The reaction O-H* + Sn(OMe)4 → O-Sn(OMe)3* + MeOH (first ligand exchange) on α-cristobalite SiO₂(101) with a single-silanol surface concentration of 4.9 × 10¹⁴ cm⁻² (1.63 nm² surface cell) was studied in transition-state theory on HSE06-D3(BJ)//r²SCAN+rVV10 (remark: r2SCAN+rVV10 missed its lab check on barriers; the products lie above the transition state), where its base-10 logarithm of the forward reaction rate constant (s⁻¹) from the adsorbed complex at 100 °C equals 7.9, its base-10 logarithm of the forward reaction rate constant (s⁻¹) from the adsorbed complex at 200 °C equals 8.8, its base-10 logarithm of the forward reaction rate constant (s⁻¹) from the adsorbed complex at 300 °C equals 9.4 and its base-10 logarithm of the forward reaction rate constant (s⁻¹) from the adsorbed complex at 400 °C equals 9.9.
The reaction Cr(CO)6 → Cr(CO)5* + CO (neutral ligand's displacement) on (0001) surface of β-Si₃N₄ covered by 6.0 NH₂ and 6.0 NH per nm² (surface cell area 1.50 nm²) was studied in transition-state theory on r²SCAN+rVV10 (remark: not checked against measurements), where its log10 of the surface reaction rate constant in s⁻¹, starting from the adsorbed state, at 300 °C equals -0.7 and its log10 of the surface reaction rate constant in s⁻¹, starting from the adsorbed state, at 400 °C equals 1.3.
Within transition-state theory on HSE06-D3(BJ)//r²SCAN+rVV10 with a CCSD(T) cluster correction, the etch step (*Si)(*SiH)2SiH + H2O(g) + NH3(g) → (*Si)(*SiH)2Si(OH) + H2(g) + NH3(g) (H2O replacing H, with NH3 as the proton's relay) on Si(110) with a monolayer of H (one on each outermost Si atom) (1.25 nm² supercell) (remark: r2SCAN+rVV10 missed its lab check on barriers) is found to have a log10 k (k in s⁻¹, reaction from the adsorbed state, 25 °C) of -11.0, a log10 k (k in s⁻¹, reaction from the adsorbed state, 250 °C) of -2.1 and a log10 k (k in s⁻¹, reaction from the adsorbed state, 600 °C) of 2.5.
The reaction BCl2* + H* → BCl* + HCl(g) (elimination from an adsorbed fragment; the group's Cl leaves with the other site's H, and its B atom bonds to that site) at neighbouring atoms of two dimers in one row (Ge-BCl2 and Ge-H) on otherwise H-covered Ge(001)-2×1 (2.56 nm² cell) was studied in transition-state theory on HSE06-D3(BJ)//r²SCAN+rVV10 (remark: not checked against measurements; a higher saddle may lie on the way), where its decadic logarithm of the kinetic constant for passing over the barrier, k in s⁻¹, at 300 °C equals -10.0, its decadic logarithm of the kinetic constant for passing over the barrier, k in s⁻¹, at 400 °C equals -6.5 and its decadic logarithm of the kinetic constant for passing over the barrier, k in s⁻¹, at 500 °C equals -3.9.
The etch step (*Ge)(*GeCl)(*Si)SiCl → (*Ge)(*Si)SiCl2 + *Ge (Cl moving from its neighbour; once the site has reacted with 1 Cl2) on Si₀.₅Ge₀.₅(100) p(2×2), clean, with buckled (asymmetric) dimers (1.22 nm² supercell) was studied in transition-state theory on rev-vdW-DF2//r²SCAN+rVV10 (remark: r2SCAN+rVV10 missed its lab check on barriers; one random arrangement of the alloy), where its lg(k/s⁻¹) for surmounting the energy barrier at 25 °C equals -4.7, its lg(k/s⁻¹) for surmounting the energy barrier at 250 °C equals 2.9 and its lg(k/s⁻¹) for surmounting the energy barrier at 600 °C equals 6.9.